At the r2SCAN level, STHs (O-O peroxide defect, q = +2) in a-In-Ga-O (In/Ga = 3/1) (on atoms within a few Å of an O site at the VBM, initially bonded to Ga (1.82 Å), In (2.06 Å) and In (2.10 Å)) (remark: a learned potential made the glass; not checked against measurements, and a related check on crystals missed; a single hole may be bound too weakly; one site in one model; includes a lasting rearrangement of the glass) shows an effective electron–electron correlation energy U of -0.45 eV.

According to PBE0-D3(BJ)//ωB97X-D3(BJ), the gas-phase oxidative addition Rh(MeCp) + NH3 → RhH(MeCp)(NH2) (remark: the same calculation in ωB97M-V missed its lab check on activation energies) has a ΔH‡(298 K) relative to separated reactants on the triplet surface of 3.4 kJ mol⁻¹.